Computed values

With PET-OMat-S (machine-learned potential), we obtain for TaW6Mo in R-3m a min. optical phonon freq. at Γ (imag. as negative) of 121.5 cm^-1.
Calculations on Cu2PbGeS4 in I-4 (+2.4% biaxial strain in the (001) plane, other dimensions held) with PBEsol yield a min. optical phonon freq. at Γ (imag. as negative) of 45.03 cm^-1.